Computed values

We ran DFT (PBE) on HfZrO4 in P21/m (+6.75% shear strain between [100] and [010]) (remark: doubtful) and found that its directionally averaged hole effective mass (harmonic mean) is 1.290 mₑ.
When orthorhombic ZnCaAsI in Pmm2, orthorhombic is calculated with HSE06@PBE, the calculated E_g (direct) is 2.334 eV.